## LaScZn$_{4}$ (space group P6/mmm)
r²SCAN results
volume: 20.2 Å³ per atom

## Sn2GeSi (space group R3m)
GW (G0W0 from r2SCAN) results
calculated band gap: 0.59 eV

## ThSi2-type yttrium disilicide, +1% biaxial strain in the (001) plane
PET-OMat-S (machine-learned potential) results
ΔE vs. the undeformed cell: 0.953 meV atom⁻¹
average in-plane normal stress (+ tensile, − compressive): 0.715 GPa

## MgHg$_{2}$ZnSe$_{4}$ (space group R3m), +1.6% uniaxial strain along [0001]
SevenNet-0 (machine-learned potential) results
lowest zone-center optical phonon frequency (negative if imaginary): 22.38 cm-1

## MgPb2S3 (space group Immm)
LAK results
remark: doubtful: it includes the strain energy of another functional's geometry
formation enthalpy: -0.99 eV per atom

## CsCo2P2 (space group I4/mmm), +0.8% uniaxial strain along [001]
r²SCAN results
⟨ε$_{⊥}$⟩: -0.124 %

## Ni$_{3}$PdTl$_{8}$ (space group Pm-3m)
PBEsol results
remark: without LO-TO splitting
highest phonon wavenumber at q = 0 (without LO–TO splitting): 149 cm-1

## In$_{5}$GaAs$_{3}$PSb$_{2}$ (space group P1), +2.4% biaxial strain in the (010) plane, other dimensions held
PET-MAD-S 1.6 (machine-learned potential) results
ΔE vs. the undeformed cell: 11.87 meV atom⁻¹
average in-plane normal stress (+ tensile, − compressive): 2.600 GPa

## Fr$_{2}$K$_{2}$OBr$_{2}$ (space group I4/mmm)
HSE06 results
calculated band gap: 2.20 eV

## NaAsS2 (space group C2/c)
N12 results
transverse acoustic velocity v$_{T}$ in polycrystalline form: 2.097 km/s
Debye temperature from elastic wave velocities: 247.3 K

## Te (space group R-3)
CAM-B3LYP results
calculated minimum direct band gap: 3.539 eV
expt.: Te (hexagonal, P3121): band gap = 0.33 eV

## LaPt$_{3}$Cu$_{2}$ (space group P6/mmm), on the lattice of LaNi3Cu2
r²SCAN results
ρλ along the c-axis: 7.777 10⁻¹⁶ Ω m²

## TiSnS$_{2}$Se$_{2}$ (space group P-3m1)
rev-vdW-DF2 results
elastic stiffness coefficient c$_{44}$: 7.85 GPa
ν$_{H}$: 0.268

## BePbN$_{2}$ (space group I-42d)
PBEsol results
lowest zone-center optical phonon frequency (negative if imaginary): 115.3 cm-1

## BaS$_{2}$ (barium disulfide) (space group Immm), +2.4% biaxial strain in the (010) plane
PBEsol results
lowest zone-center optical phonon frequency (negative if imaginary): 96.97 cm-1

## Cr$_{5}$Ta (space group P6/mmm)
OFR2 results
volume: 12.8 Å³ per atom

## La$_{2}$PtPb$_{3}$ (space group Imm2)
PBEsol results
formation enthalpy: -0.49 eV per atom

## TaCu$_{2}$In (space group Fm-3m), +1% biaxial strain in the (110) plane
r²SCAN results
N(E) within ~0.2 eV of E$_{F}$: 0.438 states/eV per atom
average Fermi velocity: 3.984 10⁵ m/s
ΔE vs. the undeformed cell: 2.101 meV atom⁻¹
average in-plane normal stress (+ tensile, − compressive): 2.256 GPa

## Cd$_{3}$In$_{2}$O$_{6}$ (space group R3m)
DD-r2SCANH results
calculated minimum direct band gap: 1.823 eV

## Ga3AlSb3As (space group Cm)
HISS results
electron effective mass m*: 0.14 mₑ

## CaGeO3 perovskite (space group Pnma), -2.25% biaxial strain in the (100) plane, other dimensions held
LDA results
calculated minimum direct band gap: 2.896 eV

## PdInNiSn$_{2}$ (space group P3m1)
PBEsol results
elastic stiffness coefficient c$_{33}$: 136.4 GPa
elastic stiffness coefficient c$_{44}$: 26.18 GPa
ν$_{H}$: 0.405
longitudinal sound speed in the polycrystalline material: 3.829 km/s
transverse acoustic velocity v$_{T}$ in polycrystalline form: 1.528 km/s
Debye temperature from elastic wave velocities: 191.6 K

## Y$_{4}$ZrTiZn$_{6}$ (space group C2/m)
PBEsol results
remark: doubtful: two programs disagree under PBEsol
N(E) within ~0.4 eV of E$_{F}$: 0.898 states/eV per atom
highest spin moment of any atom: 1.071 μB

## Ti2InO (space group P63/mmc)
optB86b-vdW results
volume: 14.3 Å³ per atom